Calculated properties

| crystal | symmetry | case | theory | remark | result |
|---|---|---|---|---|---|
| C5H13N3O3 | P-1 | (001) in-plane biaxial strain of +2% | r2SCAN+D3(BJ) | - | strain energy E_s 0.852 meV/atom; mean in-plane stress σ_∥ (positive = tensile) 0.807 GPa |
| dimagnesium carbide (Mg2C) | Fm-3m | -1% uniaxial strain parallel to [111] | SCAN+rVV10 | - | strain energy E_s 0.677 meV/atom; uniaxial tensile stress (negative in compression) -1.687 GPa |
| ZrHfB4 | P6/mmm | (10-10) in-plane biaxial strain of -3% | PET-OMat-S (machine-learned potential) | - | strain energy E_s 36.58 meV/atom; mean in-plane stress σ_∥ (positive = tensile) -20.30 GPa |
| monoclinic aluminum niobate | - | uniaxial [010] strain of +1.5%, laterally clamped | r2SCAN+D3(BJ) | - | strain energy E_s 2.860 meV/atom; uniaxial tensile stress (negative in compression) 5.142 GPa |
| Nb2MoO8 | Cmm2 | -3.6% uniaxial strain along [010] | WC | - | strain energy E_s 17.14 meV/atom; uniaxial tensile stress (negative in compression) -10.53 GPa |
| 27H-silicon carbide | - | -0.5% uniaxial strain parallel to [11-20] | MACE-MPA-0 (machine-learned potential) | - | strain energy E_s 0.336 meV/atom; uniaxial tensile stress (negative in compression) -2.041 GPa |
| In5P2Bi2Sb | C2 | (001) in-plane biaxial strain of +0.75% | SG4 | - | strain energy E_s 0.701 meV/atom; mean in-plane stress σ_∥ (positive = tensile) 0.478 GPa |
| Cu2VGe | I4/mmm | -1% uniaxial strain parallel to [110] | SevenNet-0 (machine-learned potential) | - | strain energy E_s 0.878 meV/atom; uniaxial tensile stress (negative in compression) -2.186 GPa |
| SnZrLaKO6 | I-4 | (110) in-plane biaxial strain of -2% | DFT (r2SCAN) | - | strain energy E_s 13.05 meV/atom; mean in-plane stress σ_∥ (positive = tensile) -7.652 GPa |
| nickel digermanide (NiGe2) | Cmce | under biaxial strain of +2% in the (010) plane, other dimensions fixed | MACE-MPA-0 (machine-learned potential) | - | strain energy E_s 9.006 meV/atom; mean in-plane stress σ_∥ (positive = tensile) 4.442 GPa |
| TbCuAs2 | P4/nmm | +1.5% biaxial strain in the (001) plane, other dimensions held | SevenNet-l3i5 (machine-learned potential) | - | strain energy E_s 5.460 meV/atom; mean in-plane stress σ_∥ (positive = tensile) 2.963 GPa |
| AuSrO2 | C2/m | -1.5% uniaxial strain parallel to [010] | DFT-PBEsol | - | strain energy E_s 1.768 meV/atom; uniaxial tensile stress (negative in compression) -2.271 GPa |
| GaNi9Sc2 | P4/mmm | (001) in-plane biaxial strain of +2.4% | DFT (r2SCAN) | doubtful | strain energy E_s 7.948 meV/atom; mean in-plane stress σ_∥ (positive = tensile) 4.218 GPa |
| Al5Ni3Pt2 | P2/m | +2.4% uniaxial strain parallel to [001] | PET-OMat-S (machine-learned potential) | - | strain energy E_s 1.521 meV/atom; uniaxial tensile stress (negative in compression) 1.330 GPa |
| Mo3Ti4 | Cm | (010) in-plane biaxial strain of +1% | EAM (force field) | - | strain energy E_s 2.124 meV/atom; mean in-plane stress σ_∥ (positive = tensile) 2.017 GPa |
| FeCo3N | Pm-3m | +2.4% uniaxial strain along [110], other dimensions held | PET-OMat-S (machine-learned potential) | - | strain energy E_s 5.404 meV/atom; uniaxial tensile stress (negative in compression) 6.793 GPa |
| wurtzite InAs | P63mc | +1.6% biaxial strain in the (10-10) plane | GFN1-xTB (tight binding) | - | strain energy E_s 3.317 meV/atom; mean in-plane stress σ_∥ (positive = tensile) 1.200 GPa |
| B35 iron germanide | - | uniaxial [11-20] strain of +2.4%, laterally clamped | DFT-PBEsol | doubtful | strain energy E_s 7.007 meV/atom |
| fluorite-type nickel disilicide | - | (001) in-plane biaxial strain of +0.75% | GFN1-xTB (tight binding) | - | strain energy E_s -0.131 meV/atom; mean in-plane stress σ_∥ (positive = tensile) -0.004 GPa |
| nickeline (NiAs) | P63/mmc | +0.75% biaxial strain in the (0001) plane | CHGNet 0.3.0 (machine-learned potential) | - | strain energy E_s 0.833 meV/atom; mean in-plane stress σ_∥ (positive = tensile) 1.214 GPa |
| AuW3 | Pm-3n | uniaxial [111] strain of +1.6%, laterally clamped | EAM (force field) | - | strain energy E_s 6.340 meV/atom; uniaxial tensile stress (negative in compression) 7.401 GPa |
| MoSi4C5 | R3m | (0001) in-plane biaxial strain of -0.5% | MACE-MPA-0 (machine-learned potential) | - | strain energy E_s 0.750 meV/atom; mean in-plane stress σ_∥ (positive = tensile) -2.208 GPa |
| C8H7SbTe2 | P2_1 | (001) in-plane biaxial strain of -1% | r2SCAN+D3(BJ) | - | strain energy E_s 0.362 meV/atom; mean in-plane stress σ_∥ (positive = tensile) -0.410 GPa |
| Au2Ag5 | I4/mmm | under biaxial strain of +2% in the (100) plane, other dimensions fixed | hybrid DFT (HSE06) | - | strain energy E_s 9.683 meV/atom; mean in-plane stress σ_∥ (positive = tensile) 4.153 GPa |